Computed values

formula & case & method & remark & result \\
\hline
gaseous Se(SiMe3)F & name: fluoro(trimethylsilyl)selenium & ωB97M-V without VV10//ωB97X-D3(BJ) & - & dipole moment 3.14 D \\
one He atom + pristine 1L-MoS₂ (1H phase, no substrate) & - & transition-state theory on r2SCAN+rVV10 & not checked against measurements; rough, by a factor of ten or more; no tunnelling & log10 of the rate of crossing the barrier through the sheet in s⁻¹ (per opening, from the gas at 1 bar, 25 °C) -84.4; log10 of the prefactor for crossing the barrier through the sheet in s⁻¹ (per opening, from the gas at 1 bar, 25 °C) 5.7; log10 of the rate of crossing the barrier through the sheet in s⁻¹ (per opening, from the gas at 1 bar, 400 °C) -33.7; log10 of the prefactor for crossing the barrier through the sheet in s⁻¹ (per opening, from the gas at 1 bar, 400 °C) 6.2 \\